Calculated properties

According to rev-vdW-DF2, the band of the bend of OH bonded to Si (mixed with the Si-O stretch of OH bonded to Si; motion of the slab's own bonds; the lower in wavenumber of 2 such; one mode per cell) at the reacting site before the step O-SiMe3* + SiCl4 → O-SiCl3* + SiMe3Cl (earlier: SiMe3(NMe2) binds at O-H and loses NMe2 as HNMe2) on hydroxylated α-cristobalite SiO₂(101) (single silanols, 4.9 OH/nm²) (cell area 1.6 nm²) (remark: such values missed their lab check in r2SCAN+rVV10) has a harmonic frequency ω of 866 cm⁻¹.